## monoclinic RuO$_{4}$ (ruthenium tetroxide) (C2/c)
r2SCAN+D3(BJ) results
remark: doubtful
mean distance to the nearest neighbour: 1.688 Å

## HfSeTe, freestanding sheet, +1.5% biaxial strain in its plane
PBEsol results
mean distance to the nearest neighbour: 2.733 Å
height between the outermost atoms: 3.296 Å
shortest distance from Se to its first shell of neighbours: 2.658 Å
longest distance from Se to its first shell of neighbours: 2.658 Å